First-principles data

| compound | space group | case | theory | remark | result | measured |
|---|---|---|---|---|---|---|
| Nb2TlS4 | #166 | no spin | r²SCAN+rVV10 | - | average volume per atom 20.1 Å3/atom | - |
| NiSc2Ge6 | #64 | - | r²SCAN | - | magnetization M 0.00 μB per atom | - |
| Cu2ZnSnS4 | I-42m | - | r²SCAN+rVV10 | - | D_calc 4.66 g cm⁻³; decomposition energy ΔEd (compound minus competing phases) 6 meV per atom; E_coh per atom 3.79 eV per atom | density 4.54 g/cm³ (kesterite, powder, measured density, not X-ray, direct density measurement) |
| Ag47TlS24 | #10 | - | r²SCANh | - | D_calc 6.73 g cm⁻³; decomposition energy ΔEd (compound minus competing phases) 9 meV per atom | - |
| TlF | #129 | - | r²SCAN+rVV10 | - | formation energy from the elements -1.89 eV per atom | TlF (Pbcm): formation enthalpy -1.68 eV/atom (298 K) |
| ScLa3Se | #129 | no spin | r²SCAN+rVV10 | - | formation energy from the elements -0.79 eV per atom | - |
| GaCu3Cs2S4 | #72 | - | r²SCAN | - | magnetization M 0.00 μB per atom | - |
| ScNb4Se8 | P63/mmc | - | r²SCAN+rVV10 | the magnetic order is undecided | maximum on-site magnetic moment 0.08 Bohr magnetons; saturation magnetic polarisation Js 0.02 T; absolute spin polarisation at the Fermi level 20 % | - |
| Na2Ge2O3 | #199 | - | PBE0 | - | calculated smallest direct gap 2.61 eV; D_calc 3.85 g cm⁻³; decomposition energy ΔEd (compound minus competing phases) 134 meV per atom | - |
| Ga6CdMg16PbAg8S32 | #111 | - | r²SCANh | - | calculated VBM–CBM gap 1.63 eV | - |
| Sn2YBaSe | #129 | (001) face | r²SCAN+rVV10 | - | surface energy γ 0.44 J/m² | - |
| LiTa2N3 | P3112 | - | GGA-PBEsol | - | D_calc 11.63 g cm⁻³; decomposition energy ΔEd (compound minus competing phases) 18 meV per atom; electronic density of states at the Fermi level N(EF) 0.19 per eV per atom | - |
| Hf4RbN5 | #166 | - | r²SCAN | - | elongation of the Wulff shape 1; flatness of the Wulff construction 3.72; Wulff area fraction of the main facet family 65 %; average surface energy of the equilibrium crystal shape 0.90 J/m²; ΔEf (5 nm particle) -1.550 eV per atom; sphericity of the equilibrium crystal shape 0.68 | - |
| Hg6PtLa | #65 | - | r²SCAN | - | D_calc 12.82 g cm⁻³; decomposition energy ΔEd (compound minus competing phases) 103 meV per atom; E_coh per atom 1.82 eV per atom; electronic density of states at the Fermi level N(EF) 0.45 per eV per atom | - |
| Cr3MgN4 | #221 | - | r²SCAN | - | K0 251 GPa | - |
| Rh2HoP2 | #129 | - | r²SCAN | - | shear elastic modulus 59 GPa; Young modulus 160 GPa | - |
| W2Mn2SiB4 | Immm | - | r²SCAN | - | magnetization M 0.48 μB per atom | - |
| Nb5NiGe3 | P63/mcm | - | r²SCAN | - | formation energy from the elements -0.47 eV per atom | - |
| La2CrO6 | C2/c | element: O | r²SCAN+U | - | surface V_O formation energy 2.15 eV | - |
| Zr19Te21 | #157 | - | r²SCAN | - | shear elastic modulus 51 GPa; Young modulus 127 GPa | - |
| FeNi14CaO16 | #65 | neutral nickel vacancy | r²SCAN+U | - | total magnetic moment change ΔM upon vacancy formation 0.00 Bohr magnetons | - |
| ordered Ga0.75Al0.25Sb | #215 | hydrogen in an interstitial position | the study of a defect (r²SCAN+rVV10, against HSE06's band edges) | - | formation energy of the defect with the Fermi level at mid-gap, under growth conditions that favour it 1.90 eV | - |
| Ni4CuCa2Sr4O15 | #5 | - | r²SCAN | - | D_calc 5.13 g cm⁻³; decomposition energy ΔEd (compound minus competing phases) 33 meV per atom; E_coh per atom 4.97 eV per atom | - |
| SnPt31S32 | #44 | - | r²SCANh | - | calculated VBM–CBM gap 0.55 eV | - |
| CH3NH3TlGe2Cl5F | #1 | - | r²SCAN+rVV10 | - | K0 13 GPa | - |
| ordered In0.125Ga0.875N | #8 | - | r²SCAN+rVV10 | - | formation energy from the elements -0.60 eV per atom | - |
| CsTi24N27 | P-31m | - | r²SCAN | - | formation energy from the elements -1.81 eV per atom | - |
| Ni3Y4Si | #25 | - | r²SCAN | - | average volume per atom 20.8 Å3/atom | - |
| In2SiSe4 | #23 | (001) face | r²SCAN+rVV10 | - | surface energy γ 0.22 J/m² | - |
| Ni3Rh3GeAs3 | P-6m2 | interstitial He | r²SCAN | - | total magnetic moment of the cell with one extra He atom relative to the pristine cell 0.00 Bohr magnetons | - |
| Sn2MgAg2Cl8 | #5 | - | HSE | - | calculated VBM–CBM gap 4.09 eV | - |
| GaAs2O6 | #173 | - | r²SCAN | - | calculated VBM–CBM gap 3.22 eV | - |